First-principles data

| Formula | System | Functional | Remark | Shortest pseudocubic lattice parameter [angstrom] | Second-longest pseudocubic lattice parameter [angstrom] | Longest pseudocubic lattice parameter [angstrom] |
|---|---|---|---|---|---|---|
| antipolar o-Hf0.25Zr0.75O2 (Pbca) with 12.5% La cation substitution compensated by 3.12% vacancies on the O sublattice | no applied stress, one SQS realization with cell contents Zr21Hf7La4O62 | DFT-LDA | not checked against measurements | 5.043 | 5.115 | 5.242 |